Simulation summary

When the CuMgP (001) surface (P4/nmm, no. 129) (18.3-Å-thick slab) is calculated with DFT (LDA) (remark: doubtful: it includes the strain energy of another functional's geometry), the γ_surf is 0.91 J m⁻².

We ran DFT-r2SCAN on the HfN (10-10) surface (P63/mmc, no. 194) (10.8-Å-thick slab) and found that its γ_surf is 2.25 J m⁻².

We ran DFT-HSE06 on the NiK2F4 (001) surface (I4/mmm, no. 139) (6.5-Å-thick slab) (remark: not the ground state) and found that its γ_surf is 0.19 J m⁻².

We ran DFT-r2SCAN on the YCa4Se5 (100) surface (I4/m, no. 87) (9.2-Å-thick slab) and found that its γ_surf is 0.73 J m⁻².

We ran DFT-PBEsol on the SnCsF3 (010) surface (Pnma, no. 62) (9.0-Å-thick slab) and found that its γ_surf is 0.14 J m⁻².

When the AlRhIrMg (110) surface (F-43m, no. 216) (4.3-Å-thick slab) is calculated with DFT-PBEsol, the γ_surf is 2.11 J m⁻².

When the Cd2STe (100) surface (Pmn21, no. 31) (6.5-Å-thick slab) is calculated with PET-OMAD-S+D3(BJ) (machine-learned potential), the γ_surf is 0.55 J m⁻².

When the Y3AsS2 (11-20) surface (P-3m1, no. 164) (7.9-Å-thick slab) is calculated with PET-MAD-S 1.6 (machine-learned potential), the γ_surf is 1.26 J m⁻².

We ran DFT-PBEsol on the CrTa5 (010) surface (Cmmm, no. 65) (13.6-Å-thick slab) and found that its γ_surf is 2.60 J m⁻².

We ran DFT-HSE06 on the (11-20) surface of Ta2NbWC4 (R3m) (6.2 Å film) (remark: doubtful: it includes the strain energy of another functional's geometry) and found that its γ_surf is 3.19 J m⁻².

We ran DFT-HSE06 on the (100) surface of FeNi4Al (C2/m) (3.8 Å film) (remark: doubtful: it includes the strain energy of another functional's geometry) and found that its γ_surf is 1.87 J m⁻².

We ran DFT-HSE06 on the Al2AgCo (100) surface (I-4m2, no. 119) (5.5-Å-thick slab) (remark: doubtful: it includes the strain energy of another functional's geometry) and found that its γ_surf is 1.62 J m⁻².

When the Ga6NiLa2 (111) surface (Fm-3m, no. 225) (20.4-Å-thick slab) is calculated with r2SCAN+rVV10, the γ_surf is 1.38 J m⁻².

We ran MACE-MPA-0 (machine-learned potential) on the Ag5Pt7 (001) surface (C2/m, no. 12) (13.7-Å-thick slab) and found that its γ_surf is 1.17 J m⁻².

We ran DFT-r2SCAN on the KFrI2 (11-20) surface (R-3m, no. 166) (13.0-Å-thick slab) and found that its γ_surf is 0.17 J m⁻².

When the (10-10) surface of IrCo2NiGa4 (R-3m) (3.6 Å film) is calculated with r2SCAN+rVV10 (remark: doubtful: it includes the strain energy of another functional's geometry), the γ_surf is 1.88 J m⁻².

We ran DFT-PBEsol on the CuAuF6 (010) surface (P21/c, no. 14) (5.5-Å-thick slab) and found that its γ_surf is 0.44 J m⁻².

When the Ag5AuY6 (001) surface (P2/m, no. 10) (7.6-Å-thick slab) is calculated with DFT-r2SCAN, the γ_surf is 1.13 J m⁻².

We ran DFT-PBEsol on the (11-20) surface of SrHOI (P63mc) (10.5 Å film) and found that its γ_surf is 0.32 J m⁻².

When the Ta3C2 (0001) surface (R-3c, no. 167) (9.9-Å-thick slab) is calculated with DFT-PBEsol, the γ_surf is 3.80 J m⁻².

We ran r2SCAN+rVV10 on the L12-ordered Cu3Ag (111) surface (8.6-Å-thick slab) (remark: doubtful: it includes the strain energy of another functional's geometry) and found that its γ_surf is 1.52 J m⁻².

We ran r2SCAN+rVV10 on the Co (0001) surface (R-3m, no. 166) (6.7-Å-thick slab) (remark: doubtful: it includes the strain energy of another functional's geometry) and found that its γ_surf is 2.61 J m⁻². When Co (phase not stated) is measured, the mean surface energy is 2.282 J/m² (high temperature, printed temperature unit doubtful).

When the PtMg2SrGe (100) surface (I4mm, no. 107) (4.4-Å-thick slab) is calculated with DFT-HSE06 (remark: doubtful: it includes the strain energy of another functional's geometry), the γ_surf is 0.92 J m⁻².

We ran DFT-r2SCAN on the (010) surface of Y2CuAl3 (Cm) (8.9 Å film) and found that its γ_surf is 1.41 J m⁻².

When the In3As2Sb (010) surface (Cmc21, no. 36) (11.4-Å-thick slab) is calculated with HISS+SOC (remark: doubtful: it includes the strain energy of another functional's geometry), the γ_surf is 0.50 J m⁻².

When the InLiF3 (001) surface (P-1, no. 2) (13.2-Å-thick slab) is calculated with DFT-r2SCAN (remark: doubtful: it includes the strain energy of another functional's geometry), the γ_surf is 1.32 J m⁻².

We ran MS1 on the AlCo2Mo (110) surface (P4/mmm, no. 123) (3.8-Å-thick slab) (remark: doubtful: it includes the strain energy of another functional's geometry) and found that its γ_surf is 2.88 J m⁻².

We ran DFT-HSE06 on the CuRh8 (100) surface (I4/mmm, no. 139) (8.0-Å-thick slab) (remark: doubtful: it includes the strain energy of another functional's geometry) and found that its γ_surf is 2.31 J m⁻².

We ran r2SCAN+SOC on the HgCd2SSe2 (010) surface (Cmc21, no. 36) (11.0-Å-thick slab) (remark: doubtful: it includes the strain energy of another functional's geometry) and found that its γ_surf is 0.28 J m⁻².

When the TiZrTe3 (010) surface (P21/m, no. 11) (3.8-Å-thick slab) is calculated with DFT-HSE06 (remark: doubtful: it includes the strain energy of another functional's geometry), the γ_surf is 0.43 J m⁻².

When the AuZrGe2 (100) surface (P4/nmm, no. 129) (13.6-Å-thick slab) is calculated with DFT-r2SCAN (remark: doubtful: it includes the strain energy of another functional's geometry), the γ_surf is 1.36 J m⁻².

We ran DFT-PBEsol on the AgLa3Mg2 (101) surface (P4/mmm, no. 123) (11.0-Å-thick slab) and found that its γ_surf is 0.97 J m⁻².